Calculations on hexagonal TaBiC2 (P6_3mc) with r2SCAN+D3(BJ) yield an average volume per atom of 19.1 Å³/atom.

Calculations on trigonal Cd2CaP2 (P-3m1) (biaxially strained by -2% in the (0001) plane) with GGA-PBEsol yield a harmonic mean of the directional hole effective masses of 0.186 m₀, an energy relative to the unstrained structure of 8.917 meV/atom and an average in-plane stress (tensile positive) of -3.204 GPa.

Calculations on tetragonal NbTiCa2O6 (P4/mmm) (lattice fixed to that of Sr2TiNbO6) with GGA-PBEsol yield a density of states within about 0.2 eV of the Fermi energy of 0.214 states/eV per atom.

Calculations on trigonal ordered Sn0.125Ge0.25Si0.625 (P3m1) (biaxially strained by +1.6% in the (0001) plane) with PBEsol+SOC yield a density of states within about 0.2 eV of the Fermi energy of 0.103 states/eV per atom.

Calculations on tetragonal TiPbO3 with GGA-PBE yield a unit-cell parameter a of 3.842 angstrom, a unit-cell edge length c of 4.761 angstrom, a density ρ of 7.162 g/cm³ and an average nearest-neighbor distance of 1.993 angstrom. When TiPbO3 (P4mm) is measured, a = 3.904, c = 4.15 Å (tetragonal perovskite, 298 K) and the density is 7.9 g/cm³ (single crystal).

With GGA-PBEsol, we obtain for hexagonal GaInZn2O5 (P6_3/mmc) (biaxially strained by -1.5% in the (0001) plane) an energy relative to the unstrained structure of 4.775 meV/atom and an average in-plane stress (tensile positive) of -4.232 GPa.

Calculations on monoclinic AlAuI4 (C2/m) (at 3 gigapascals) with CHGNet 0.3.0+D3(BJ) (machine-learned potential) yield an average volume per atom of 29.6 Å³/atom.

Calculations on tetragonal SnSrLi2S4 (I-42m) (uniaxial strain ε = +1.2% along [100]) with GGA-PBEsol yield an ε(0) of 10.9.

Calculations on ScTiTaO6 (P42nm) (on the lattice of AlTiTaO6) with GGA-PBE (remark: without LO-TO splitting) yield a highest phonon wavenumber at q = 0 (without LO–TO splitting) of 905 cm⁻¹.

With PET-MAD-S 1.6 (machine-learned potential), we obtain for rhombohedral Nb4HfC2N3 (R-3m) an average volume per atom of 11.2 Å³/atom.

Calculations on Ta2Co21B6 (Fm-3m) with SevenNet-0 (machine-learned potential) yield an average volume per atom of 10.0 Å³/atom.

Calculations on tetragonal CdBrI (P-4m2) (lattice fixed to that of HgBrI) with LDA (remark: doubtful: it relaxed to a cell whose proportions differ from the given one's by over 8%) yield a G_VRH of 5.30 GPa, a Young's modulus (Voigt–Reuss–Hill average) of 14.75 GPa, an elastic stiffness coefficient c11 of 41.51 GPa, an elastic stiffness coefficient c12 of 20.31 GPa, an elastic stiffness coefficient c13 of 24.22 GPa and an elastic stiffness coefficient c33 of 21.26 GPa.

With GGA-PBEsol, we obtain for tetragonal ordered NaCuSe0.5Te0.5 (P4mm) an enthalpy of formation of -0.51 eV per atom.

Calculations on trigonal VMoS3Se (P3m1) (+1.5% axial strain along [1-100] at fixed cross-section) with PBE+D3(BJ) yield an average nearest-neighbor distance of 2.395 angstrom, a minimum first-shell distance around Se of 2.484 angstrom and a largest Se–ligand distance in the first coordination shell of 2.493 angstrom.

Calculations on monoclinic InPOF5 (C2/m) with GGA-PBEsol yield an enthalpy of formation of -2.36 eV per atom.

With GGA-PBEsol, we obtain for Ga3Al2P3As2 (R3m) a harmonic mean of the directional hole effective masses of 0.227 m₀.

Calculations on trigonal AlGaAuP3 (P3m1) with WC yield a calculated energy band gap of 0.00 eV.

Calculations on ZrSSe (C2) with r²SCAN yield a density ρ of 4.439 g/cm³, an average nearest-neighbor distance of 2.612 angstrom, a unit-cell parameter a of 12.96 angstrom, a length of lattice vector b of 7.525 angstrom, a unit-cell edge length c of 7.531 angstrom and an angle β between the conventional lattice vectors a and c of 124.5 °.

With PBE+U, we obtain for trigonal Ni2Cs2Si2O7 (P-31m) a largest single-site spin moment (m_max) of 1.820 μB.

Calculations on cubic Laves phase Al2Sc with PET-MAD-S 1.6 (machine-learned potential) yield an enthalpy of formation of -0.54 eV per atom. Measurements on it find a formation enthalpy of -141.6 kJ/mol (reaction calorimetry).

Calculations on monoclinic ordered Mo0.5W0.5S2 (P2_1/c) (at 5 gigapascals) with r²SCAN yield a magnetization M of 0.65 μ_B/atom.

Calculations on tetragonal TiSnSr2O6 (P4/mmm) (input structure in space group P4mm) with r²SCAN yield a calculated direct gap Eg,dir of 2.782 eV.

Calculations on a two-dimensional crystal of ReTiS2Se2 with GGA-PBE yield a density of states within about 0.2 eV of the Fermi energy of 0.337 states/eV per atom.

Calculations on cubic Al2CdSe4 (Fd-3m) with r²SCAN yield a ν_VRH of 0.322, a longitudinal wave speed cL in a polycrystal of 4.703 km/s, an aggregate shear-wave velocity VS of 2.408 km/s and a Debye characteristic temperature from elastic data of 282.9 K.

Calculations on trigonal Zn2CdTe3 (P3m1) with GGA-PBE yield a density ρ of 5.505 g/cm³, an average nearest-neighbor distance of 2.698 angstrom, a unit-cell parameter a of 4.457 angstrom, a unit-cell edge length c of 10.97 angstrom and a mean Te-site bond distance (CN = 4) of 2.736 angstrom.

Calculations on trigonal Zn2Cd3MgO6 (P3m1) with GGA-PBE yield a bulk modulus of 102 GPa.

With r²SCAN, we obtain for TaW4Ti3 (Cmmm) a density ρ of 13.40 g/cm³, an average nearest-neighbor distance of 2.729 angstrom, a unit-cell parameter a of 3.179 angstrom, a length of lattice vector b of 4.547 angstrom, a unit-cell edge length c of 18.17 angstrom and a mean Ti-site bond distance (CN = 8) of 2.785 angstrom.

Calculations on 1T-HfS2 (biaxially strained by +1.6% in the (0001) plane) with LDA yield an energy relative to the unstrained structure of 5.389 meV/atom and an average in-plane stress (tensile positive) of 2.680 GPa.

With GGA-PBE, we obtain for orthorhombic NiCo2VSi2 (Pmc2_1) an enthalpy of formation of -0.46 eV per atom.

With LDA, we obtain for cubic ordered Mg0.5Zn0.5Ga2O4 (F-43m) a calculated direct gap Eg,dir of 3.001 eV. As measured, Mg0.5Zn0.5Ga2O4 (alloy, spinel, Fd-3m) has an optical gap of 4.75 eV (single crystal, optical absorption).

Calculations on LiMnO2 (P-1) (-1.5% biaxial strain in the (001) plane) with HSE yield a calculated energy band gap of 3.64 eV.

Calculations on η-Sn4Au (Ccce) with GGA-PBE yield a density of states within about 0.2 eV of the Fermi energy of 0.418 states/eV per atom.